WMo₃S₆Se₂ (P3m1, No. 156), ε_biax = +4.5% in the (0001) plane by PET-OMat-S+D3(BJ) (machine-learned potential) -> energy relative to the unstrained structure 53.80 meV atom⁻¹, half-trace of the in-plane stress tensor (compression negative) 10.12 GPa
wurtzite zinc(II) selenide (P6₃mc, No. 186), under uniaxial strain of +1.6% in the [0001] direction by DFT (PBEsol) -> calculated bandgap 1.0 eV; vs measured: unstrained ZnSe (wurtzite, P63mc): band gap = 2.8 eV (0 K, direct)
Ba3ZrNb2O9 (P-3m1) by DFT (PBEsol) -> average volume per atom 14 Å^3/atom
Cd₂SbBr (P3m1, No. 156), at 4 GPa by PBE+D3(BJ) -> average volume per atom 27 Å^3/atom